Relaxed structures from a DFT study of Ni(CH2CHCH2)2 adsorbed on Al/Ni-terminated NiAl(110) precovered with 22.4 Ni per nm²

They can include metastable forms and reference structures, such as a clean host or a free molecule. Learned potentials proposed many of the starting structures, and made any amorphous part.

A slab (Al32C6H10Ni54), relaxed in rev-vdW-DF2 with the first 32 atoms held:
102
Lattice="9.9787 0 0 -3.3262 9.408 0 0 0 25" pbc="T T F"
Ni 0 0 6
Al 2.495 0 6
Ni 4.989 0 6
Al 7.484 0 6
Al -0.832 2.352 6
Ni 1.663 2.352 6
Al 4.158 2.352 6
Ni 6.652 2.352 6
Ni -1.663 4.704 6
Al 0.832 4.704 6
Ni 3.326 4.704 6
Al 5.821 4.704 6
Al -2.495 7.056 6
Ni 0 7.056 6
Al 2.495 7.056 6
Ni 4.989 7.056 6
Al 0.832 1.176 8.037
Ni 3.326 1.176 8.037
Al 5.821 1.176 8.037
Ni 8.316 1.176 8.037
Ni 0 3.528 8.037
Al 2.495 3.528 8.037
Ni 4.989 3.528 8.037
Al 7.484 3.528 8.037
Al -0.832 5.88 8.037
Ni 1.663 5.88 8.037
Al 4.158 5.88 8.037
Ni 6.653 5.88 8.037
Ni -1.663 8.232 8.037
Al 0.832 8.232 8.037
Ni 3.326 8.232 8.037
Al 5.821 8.232 8.037
Al 2.499 0.031 10.03
Ni 6.626 2.33 10.039
Al 4.129 2.361 10.014
Al 0.836 4.774 10.018
Al -2.44 7.06 10.025
Ni 0.019 0.016 10.082
Ni 1.588 2.342 10.07
Al 9.091 2.291 10.104
Ni 3.352 4.748 10.068
Al 5.802 4.654 10.092
Ni 8.306 4.679 10.06
Ni 5.006 7.002 10.075
Al 2.517 7.068 10.051
Ni 1.658 9.391 10.097
Al 4.18 9.394 10.073
Ni 0.059 7.142 10.151
Ni -0.08 3.637 11.877
Ni 6.797 5.815 11.929
Ni 3.297 1.226 11.957
Al 2.39 3.607 11.981
Ni 1.75 5.956 12.046
Al 5.932 8.114 12.021
Ni 3.355 8.187 12.004
Ni -1.617 8.346 11.978
Al 5.83 1.157 12.061
Ni 4.811 3.369 12.101
Al 7.45 3.459 12.128
Al -0.74 5.993 12.158
Ni 8.222 0.864 12.323
Al 0.797 1.33 12.328
Al 4.326 5.904 12.31
Al 0.862 8.295 12.554
Ni 9.07 2.478 13.853
Ni 5.869 4.524 13.865
Ni 3.082 4.779 13.941
Ni 2.435 0.228 14.013
Ni 2.546 2.516 14.042
Ni 0.795 3.955 14.015
Ni -1.633 4.816 13.962
Ni -3.128 9.082 13.956
Ni 4.537 1.365 14.083
Ni 6.718 2.341 14.1
Ni 6.621 6.655 14.131
Ni 2.689 7.067 14.116
Ni 4.781 7.988 14.085
Ni 3.003 9.396 14.135
Ni 0.622 6.158 14.247
Ni -1.241 7.384 14.178
Ni 0.914 8.474 14.942
Ni 8.357 0.725 15.144
Ni 0.75 1.595 15.305
Ni 4.615 5.915 15.286
Ni 4.471 3.361 15.358
Ni 3.144 1.34 16.021
C 8.821 0.801 17.039
C 1.389 0.789 17.147
H 6.233 3.557 17.138
C 5.167 3.815 17.145
C 4.827 5.22 17.117
H -1.977 9.103 17.113
C 0.116 1.469 17.186
H 5.486 9.13 17.255
H 7.952 1.343 17.439
C 4.206 2.763 17.365
H 5.647 5.908 17.38
H 0.099 2.514 17.523
H 3.855 5.492 17.556
H 4.622 1.833 17.779
H 3.265 3.092 17.827
H 2.139 1.177 17.86

A slab (Al32C6H10Ni54, net moment 5.6 μB), relaxed in rev-vdW-DF2 with the first 32 atoms held:
102
Lattice="9.9787 0 0 -3.3262 9.408 0 0 0 25" pbc="T T F"
Ni 0 0 6
Al 2.495 0 6
Ni 4.989 0 6
Al 7.484 0 6
Al -0.832 2.352 6
Ni 1.663 2.352 6
Al 4.158 2.352 6
Ni 6.652 2.352 6
Ni -1.663 4.704 6
Al 0.832 4.704 6
Ni 3.326 4.704 6
Al 5.821 4.704 6
Al -2.495 7.056 6
Ni 0 7.056 6
Al 2.495 7.056 6
Ni 4.989 7.056 6
Al 0.832 1.176 8.037
Ni 3.326 1.176 8.037
Al 5.821 1.176 8.037
Ni 8.316 1.176 8.037
Ni 0 3.528 8.037
Al 2.495 3.528 8.037
Ni 4.989 3.528 8.037
Al 7.484 3.528 8.037
Al -0.832 5.88 8.037
Ni 1.663 5.88 8.037
Al 4.158 5.88 8.037
Ni 6.653 5.88 8.037
Ni -1.663 8.232 8.037
Al 0.832 8.232 8.037
Ni 3.326 8.232 8.037
Al 5.821 8.232 8.037
Ni 6.661 2.332 9.988
Al -2.473 7.035 10.024
Ni 4.978 7.04 10.026
Al 2.468 7.088 10.045
Ni -3.294 9.385 10.038
Al 2.528 0.01 10.084
Ni 5.005 0.031 10.099
Al 7.522 0.016 10.089
Al 9.145 2.299 10.078
Ni 1.679 2.387 10.076
Al 4.18 2.426 10.063
Al 0.783 4.721 10.076
Ni 3.278 4.744 10.057
Al 5.764 4.654 10.057
Ni 8.298 4.672 10.083
Ni -0.013 7.075 10.134
Ni 6.598 5.85 11.881
Al 0.933 1.114 12.039
Ni 3.367 1.397 11.984
Ni -0.024 3.424 12.02
Al 7.428 3.45 12.015
Ni 1.557 6.013 12.012
Ni -1.66 8.103 12.035
Al 5.832 8.187 12.025
Ni 3.302 8.252 12.004
Al 5.876 1.192 12.069
Al 2.397 3.709 12.136
Al 4.155 5.926 12.084
Ni 8.385 1.149 12.331
Al 0.838 8.457 12.292
Ni 4.907 3.521 12.432
Al -0.978 5.658 12.374
Ni 2.439 0.272 13.909
Ni -0.209 7.164 13.938
Ni -3.193 9.22 13.912
Ni 6.683 2.291 14.032
Ni 6.697 4.646 13.962
Ni 0.862 4.741 14.03
Ni 7.121 6.954 14.008
Ni 2.195 7.141 14.041
Ni 4.632 7.483 13.952
Ni 4.562 1.333 14.092
Ni 0.616 2.129 14.119
Ni 8.73 3.419 14.115
Ni 3.348 5.098 14.07
Ni 2.781 2.786 14.199
Ni 3.131 9.324 14.202
Ni 8.467 1.027 14.888
Ni 4.882 3.546 15.054
Ni -1.336 5.51 15.073
Ni 0.906 8.747 15.268
Ni 5.38 5.848 15.46
Ni -1.581 8.155 15.667
Ni 5.917 8.169 15.835
C 4.806 4.405 16.985
H 3.296 5.987 16.981
H 4.008 3.646 17.077
C 4.364 5.774 17.114
H 4.059 0.822 17.246
C 0.78 9.137 17.158
H 1.478 0.661 17.362
C 5.263 6.875 17.365
C -0.444 8.41 17.426
H 5.743 4.122 17.48
C -1.746 8.984 17.465
H 1.703 8.704 17.567
H 4.775 7.817 17.686
H -0.329 7.38 17.781
H 6.18 6.641 17.92
H -2.502 8.505 18.092

A slab (Al32C6H10Ni54), relaxed in rev-vdW-DF2 with the first 32 atoms held:
102
Lattice="9.9787 0 0 -3.3262 9.408 0 0 0 25" pbc="T T F"
Ni 0 0 6
Al 2.495 0 6
Ni 4.989 0 6
Al 7.484 0 6
Al -0.832 2.352 6
Ni 1.663 2.352 6
Al 4.158 2.352 6
Ni 6.652 2.352 6
Ni -1.663 4.704 6
Al 0.832 4.704 6
Ni 3.326 4.704 6
Al 5.821 4.704 6
Al -2.495 7.056 6
Ni 0 7.056 6
Al 2.495 7.056 6
Ni 4.989 7.056 6
Al 0.832 1.176 8.037
Ni 3.326 1.176 8.037
Al 5.821 1.176 8.037
Ni 8.316 1.176 8.037
Ni 0 3.528 8.037
Al 2.495 3.528 8.037
Ni 4.989 3.528 8.037
Al 7.484 3.528 8.037
Al -0.832 5.88 8.037
Ni 1.663 5.88 8.037
Al 4.158 5.88 8.037
Ni 6.653 5.88 8.037
Ni -1.663 8.232 8.037
Al 0.832 8.232 8.037
Ni 3.326 8.232 8.037
Al 5.821 8.232 8.037
Al 2.492 0.025 10.014
Ni 6.628 2.313 10.036
Al 0.83 4.765 10.005
Al -2.436 7.075 10.013
Al 2.529 7.068 10.022
Ni 0.02 0.035 10.099
Ni 1.578 2.335 10.07
Al 9.097 2.305 10.123
Al 4.132 2.366 10.058
Al 5.792 4.634 10.114
Ni 3.356 4.738 10.077
Ni 8.293 4.673 10.052
Ni 5.011 6.98 10.089
Ni 0.072 7.15 10.119
Ni 1.657 9.396 10.089
Al 4.189 9.39 10.08
Ni -0.078 3.696 11.914
Ni 6.819 5.834 11.905
Ni 3.265 1.156 11.957
Al 2.345 3.6 11.972
Ni 1.779 5.953 11.987
Ni 3.367 8.143 11.984
Al 5.948 8.103 12.022
Ni -1.618 8.361 11.991
Al 5.792 1.122 12.068
Al 7.433 3.435 12.106
Al -0.732 6.026 12.095
Ni 4.694 3.263 12.321
Ni 8.165 0.776 12.393
Al 0.757 1.34 12.378
Al 4.347 5.851 12.367
Al 0.871 8.264 12.501
Ni 8.952 2.494 13.784
Ni 6.013 4.532 13.799
Ni -1.564 4.85 13.909
Ni 2.575 2.426 13.955
Ni 2.939 4.752 13.965
Ni -3.102 9.068 14.001
Ni 2.436 0.179 14.077
Ni 4.498 1.236 14.13
Ni 6.623 2.295 14.079
Ni 6.67 6.668 14.107
Ni 2.724 7.037 14.072
Ni 4.807 7.973 14.075
Ni 2.999 9.345 14.125
Ni 0.749 3.82 14.156
Ni 0.671 6.045 14.158
Ni -1.177 7.336 14.164
Ni 0.923 8.335 14.857
Ni 8.345 0.704 15.084
Ni 4.525 3.353 15.15
Ni 4.633 5.883 15.196
Ni 0.675 1.681 15.281
Ni 2.269 3.399 16.062
C 9.388 1.062 16.823
H -0.863 3.206 16.803
H 8.27 0.933 16.94
C -0.137 2.413 17.014
C 4.322 3.844 17.044
C 5.102 5.082 17.044
H 6.19 4.972 17.102
C 4.553 6.383 17.12
H -0.033 0.248 17.302
H 5.208 7.226 17.346
H 3.494 6.522 17.363
H 4.822 2.968 17.486
H 3.321 3.995 17.525
C 1.118 2.826 17.575
H 1.69 2.067 18.126
H 1.09 3.813 18.067

A slab (Al32C6H10Ni54, net moment 2.4 μB), relaxed in rev-vdW-DF2 with the first 32 atoms held:
102
Lattice="9.9787 0 0 -3.3262 9.408 0 0 0 25" pbc="T T F"
Ni 0 0 6
Al 2.495 0 6
Ni 4.989 0 6
Al 7.484 0 6
Al -0.832 2.352 6
Ni 1.663 2.352 6
Al 4.158 2.352 6
Ni 6.652 2.352 6
Ni -1.663 4.704 6
Al 0.832 4.704 6
Ni 3.326 4.704 6
Al 5.821 4.704 6
Al -2.495 7.056 6
Ni 0 7.056 6
Al 2.495 7.056 6
Ni 4.989 7.056 6
Al 0.832 1.176 8.037
Ni 3.326 1.176 8.037
Al 5.821 1.176 8.037
Ni 8.316 1.176 8.037
Ni 0 3.528 8.037
Al 2.495 3.528 8.037
Ni 4.989 3.528 8.037
Al 7.484 3.528 8.037
Al -0.832 5.88 8.037
Ni 1.663 5.88 8.037
Al 4.158 5.88 8.037
Ni 6.653 5.88 8.037
Ni -1.663 8.232 8.037
Al 0.832 8.232 8.037
Ni 3.326 8.232 8.037
Al 5.821 8.232 8.037
Al 4.15 2.383 10.009
Ni 6.646 2.366 10.001
Al 5.813 4.706 10.027
Al 2.471 7.022 10.042
Al -2.465 7.069 10.014
Al -0.849 9.387 10.023
Ni 6.643 9.404 10.017
Al 7.494 0.027 10.066
Al 9.13 2.329 10.083
Ni 1.662 2.401 10.099
Ni -1.608 4.733 10.092
Al 0.85 4.728 10.119
Ni 4.961 7.031 10.059
Ni 1.625 9.355 10.067
Ni 3.328 4.711 10.207
Ni 0.008 7.066 10.224
Ni 3.273 1.216 11.855
Ni 6.722 5.892 11.883
Ni 3.266 8.21 11.903
Al 0.802 1.171 12.041
Al 5.795 1.169 11.954
Ni -0.011 3.491 12.024
Ni 5.035 3.491 11.997
Al 7.504 3.524 12.009
Al 5.808 8.206 12.003
Ni -1.714 8.258 12.014
Ni 1.708 5.956 12.104
Al 4.295 5.844 12.34
Ni 8.274 1.126 12.4
Al 2.527 3.559 12.4
Al -0.791 5.919 12.394
Al 0.781 8.405 12.517
Ni 4.336 1.657 13.932
Ni 6.51 2.369 13.876
Ni 4.469 7.737 13.899
Ni 2.252 0.774 14.015
Ni 6.67 4.717 13.973
Ni 6.689 9.245 13.952
Ni 2.794 9.387 13.961
Ni 8.572 3.408 14.13
Ni 0.763 4.524 14.069
Ni 6.758 6.967 14.062
Ni 0.403 2.138 14.174
Ni 4.563 3.955 14.282
Ni 2.919 5.611 14.277
Ni 0.933 6.839 14.315
Ni -1.124 7.942 14.306
Ni 2.493 3.067 14.695
Ni -1.232 5.674 14.674
Ni 8.194 0.987 14.901
Ni 0.801 9.031 15.194
Ni 4.981 5.965 15.469
Ni 2.862 7.662 15.649
Ni 5.526 8.268 15.934
H 7.377 1.314 16.47
H 4.962 0.646 16.702
C 7.767 0.304 16.842
H 7.12 5.29 16.797
C 1.935 9.001 16.937
H 5.158 3.831 17.08
C 6.176 5.743 17.125
C 5.038 4.91 17.194
C 3.341 8.822 17.234
C 6.195 7.147 17.464
H 8.51 0.5 17.633
H 7.199 7.588 17.553
H 1.251 8.504 17.636
H 4.147 5.229 17.745
H 3.562 8.155 18.077
H 5.512 7.444 18.272

A slab (Al32C6H10Ni54, net moment 6.2 μB), relaxed in rev-vdW-DF2 with the first 32 atoms held:
102
Lattice="9.9787 0 0 -3.3262 9.408 0 0 0 25" pbc="T T F"
Ni 0 0 6
Al 2.495 0 6
Ni 4.989 0 6
Al 7.484 0 6
Al -0.832 2.352 6
Ni 1.663 2.352 6
Al 4.158 2.352 6
Ni 6.652 2.352 6
Ni -1.663 4.704 6
Al 0.832 4.704 6
Ni 3.326 4.704 6
Al 5.821 4.704 6
Al -2.495 7.056 6
Ni 0 7.056 6
Al 2.495 7.056 6
Ni 4.989 7.056 6
Al 0.832 1.176 8.037
Ni 3.326 1.176 8.037
Al 5.821 1.176 8.037
Ni 8.316 1.176 8.037
Ni 0 3.528 8.037
Al 2.495 3.528 8.037
Ni 4.989 3.528 8.037
Al 7.484 3.528 8.037
Al -0.832 5.88 8.037
Ni 1.663 5.88 8.037
Al 4.158 5.88 8.037
Ni 6.653 5.88 8.037
Ni -1.663 8.232 8.037
Al 0.832 8.232 8.037
Ni 3.326 8.232 8.037
Al 5.821 8.232 8.037
Al 2.471 0.005 9.997
Al 4.168 2.368 10.007
Al 5.834 4.699 9.994
Al 7.458 7.04 10.043
Al 2.478 7.068 10.036
Ni 9.951 0.02 10.088
Al -0.816 2.347 10.142
Ni 1.641 2.367 10.068
Ni 6.7 2.354 10.055
Ni -1.645 4.69 10.077
Al 0.833 4.718 10.088
Ni 3.355 4.752 10.08
Ni 4.949 7.006 10.099
Ni -0.009 7.09 10.11
Ni 1.625 9.388 10.083
Al 4.145 9.397 10.065
Ni 3.247 1.185 11.883
Ni 5.072 3.567 11.919
Ni -1.726 8.345 11.928
Ni 6.622 5.72 11.985
Ni 1.65 6.002 12.003
Ni 3.203 8.238 11.996
Al 5.736 1.214 12.057
Al 7.632 3.456 12.101
Al 2.653 3.555 12.061
Al -0.933 6.007 12.125
Al 5.821 8.084 12.072
Al 0.747 1.296 12.185
Ni 8.154 0.895 12.256
Ni 0.252 3.891 12.351
Al 4.147 5.904 12.533
Al 0.721 8.311 12.543
Ni -0.773 2.363 13.823
Ni 2.345 0.229 13.91
Ni 4.31 2.125 13.869
Ni 6.78 2.363 13.983
Ni 8.112 4.772 14.026
Ni 6.671 9.209 13.96
Ni 1.839 2.514 14.055
Ni 5.593 4.366 14.111
Ni 2.341 4.809 14.072
Ni 6.267 6.649 14.142
Ni 2.358 7.191 14.085
Ni -1.55 7.378 14.133
Ni 4.479 8.165 14.075
Ni 5.825 0.16 14.171
Ni 0.317 6.068 14.153
Ni 4.162 5.96 15.01
Ni 0.304 3.957 15.088
Ni 0.558 8.388 15.126
Ni 8.095 0.767 15.161
Ni 3.715 3.616 15.562
Ni 0.487 1.473 15.701
Ni 3.07 1.294 15.798
H 2.032 9.208 16.78
H 5.294 2.483 16.941
C 0.959 9.239 17.014
C 7.982 0.647 17.093
C 9.074 1.56 17.334
C 4.249 2.375 17.266
H 6.986 1.021 17.36
H 8.81 2.62 17.421
H 4.822 9.001 17.354
H 0.589 8.322 17.496
C 3.778 1.056 17.588
C 0.43 1.191 17.645
H 0.658 0.141 17.862
H 3.901 3.174 17.936
H 1.055 1.931 18.15
H 2.98 0.967 18.33

A slab (Al32Ni53, net moment 7.7 μB), relaxed in rev-vdW-DF2 with the first 32 atoms held:
85
Lattice="9.9787 0 0 -3.3262 9.408 0 0 0 25" pbc="T T F"
Ni 0 0 6
Al 2.495 0 6
Ni 4.989 0 6
Al 7.484 0 6
Al -0.832 2.352 6
Ni 1.663 2.352 6
Al 4.158 2.352 6
Ni 6.652 2.352 6
Ni -1.663 4.704 6
Al 0.832 4.704 6
Ni 3.326 4.704 6
Al 5.821 4.704 6
Al -2.495 7.056 6
Ni 0 7.056 6
Al 2.495 7.056 6
Ni 4.989 7.056 6
Al 0.832 1.176 8.037
Ni 3.326 1.176 8.037
Al 5.821 1.176 8.037
Ni 8.316 1.176 8.037
Ni 0 3.528 8.037
Al 2.495 3.528 8.037
Ni 4.989 3.528 8.037
Al 7.484 3.528 8.037
Al -0.832 5.88 8.037
Ni 1.663 5.88 8.037
Al 4.158 5.88 8.037
Ni 6.653 5.88 8.037
Ni -1.663 8.232 8.037
Al 0.832 8.232 8.037
Ni 3.326 8.232 8.037
Al 5.821 8.232 8.037
Al 2.496 0.035 10.036
Al 4.126 2.358 10.041
Al 0.837 4.759 10.021
Al -2.446 7.081 10.021
Al 2.527 7.069 10.036
Al 4.173 9.38 10.039
Ni 0.021 0.032 10.094
Ni 1.594 2.346 10.09
Ni 6.621 2.308 10.051
Al 9.097 2.306 10.087
Al 5.793 4.642 10.091
Ni 3.348 4.735 10.094
Ni 8.307 4.694 10.053
Ni 5.006 6.988 10.092
Ni 0.062 7.144 10.122
Ni 1.649 9.389 10.1
Ni -0.089 3.626 11.893
Ni 6.775 5.834 11.895
Ni 3.266 1.214 11.988
Al 2.388 3.592 12.027
Ni 1.77 5.952 11.994
Ni 3.381 8.191 11.988
Al 5.913 8.156 12.028
Ni -1.634 8.358 11.994
Ni 8.23 0.983 12.13
Al 5.794 1.138 12.079
Ni 4.827 3.378 12.14
Al 7.44 3.47 12.102
Al -0.748 5.998 12.096
Al 0.766 1.326 12.41
Al 4.319 5.869 12.41
Al 0.859 8.274 12.461
Ni 8.899 2.502 13.866
Ni 6.046 4.523 13.863
Ni -1.556 4.858 13.943
Ni 2.858 4.788 14.049
Ni 2.427 0.208 14.074
Ni 4.497 1.237 14.133
Ni 6.612 2.298 14.09
Ni 2.619 2.494 14.091
Ni 0.734 3.807 14.097
Ni 6.668 6.67 14.098
Ni 2.711 7.064 14.071
Ni 4.802 8.008 14.094
Ni -3.096 9.001 14.051
Ni 2.992 9.358 14.135
Ni 0.663 6.041 14.165
Ni -1.18 7.344 14.165
Ni 0.915 8.352 14.825
Ni 4.61 5.892 15.045
Ni 8.332 0.7 15.073
Ni 0.691 1.609 15.051
Ni 4.533 3.388 15.064
